formula  symmetry  theory  Voigt–Reuss–Hill shear modulus [GPa]  modulus of elasticity (Hill average) [GPa]  elastic modulus C11 [GPa]  elastic modulus C12 [GPa]  elastic modulus C44 [GPa]
FrCsAgAlCl6  F-43m  PBEsol+SOC  11.62  31.22  44.23  27.58  14.54